Computed values

HSE06 hybrid DFT predicts that SrAg7Zn5 (C2, #5) has a DOS within ~0.4 eV of E_F of 0.295 states/eV per atom.

DFT (PBEsol) predicts that P substituting for S (site 2 of 2) in a sheet of Sn3S5Se (1 in 20) (remark: doubtful) has a work function Φ of 6.23 eV.

HSE06 hybrid DFT gives Pd substituting for Cu in Pt2CuS4 (P2/m) (1 in 4) a substitutional energy of 0.88 eV.

HSE06 hybrid DFT gives a neutral Si vacancy in Ta2Si (Pnma) (24-atom cell) a DOS within ~0.4 eV of E_F of 0.337 states/eV per atom.

GW (G0W0 from PBE) gives neutral interstitial oxygen (O_i) in Ga4P3As (Cc, #9) (simulation box of 32 atoms) a calculated largest energy gap near the Fermi level of 1.707 eV and a calculated energy of the lowest unoccupied state relative to the highest occupied state of 1.707 eV. In the lab, GaP0.75As0.25 (alloy, F-43m) shows a band gap of 2.12 eV (300 K, indirect, single-crystal epitaxial film, optical measurement).

SevenNet-0 (machine-learned potential) gives copper substituting for nickel (CuNi) (next to 3 Ga, 1 La, 3 Ni and 3 Y) in LaYNi4Ga2 (P-6m2, #187) (1 of 16 replaced) a substitutional energy of 0.21 eV.

HSE06 hybrid DFT gives a neutral tellurium-on-tungsten antisite defect (TeW) (site 1 of 2) in W2TiMoTe8 (Pmm2, #25) (pure-element reservoirs, 24-atom supercell) (remark: doubtful: it includes the strain energy of another functional's geometry) a ΔE_f of 2.88 eV.

rVV10 gives Nb5Se2 (I4/mmm, #139) a formation energy per atom of -0.41 eV/atom.

r2SCAN meta-GGA predicts that iron substituting for aluminum (FeAl) in rock-salt AlN (1 of 16 replaced) has a substitutional energy of 3.82 eV.

DFT (PBEsol) predicts that BaGa4O7 (P63/m, #176) has a bulk elastic modulus of 142 GPa.

r²SCAN+SOC gives the Au6Cu5 (001) surface (Immm, #71) (film 17.8 angstroms in thickness) a calculated E_g of 0.00 eV.

r2SCAN meta-GGA gives a neutral cobalt vacancy defect (VCo) in Sc4CoPd2Zn (R-3m, #166) (pure-element reservoirs, 32-atom supercell) a ΔE_f of 0.73 eV.